{"formula": "Ni", "sg": "Fm-3m", "case": "interstitial O at the 1/2⟨110⟩ edge dislocation, Burgers vector 1/2⟨110⟩, line along ⟨112⟩, glide plane (111), one defect per 8.7 Å of line", "xc": "RPBE", "distance between O and its closest neighboring atom at the core [Å]": 1.87, "Löwdin charge on O at the dislocation core [e]": -0.86, "local magnetic moment of O at the dislocation core (Hirshfeld partitioning) [μ_B]": 0.12, "separation between the most favourable binding site and the centre of the dislocation core [Å]": 3.1, "ΔV/V (Voronoi) of its most favorable site in the clean core [%]": 4.5}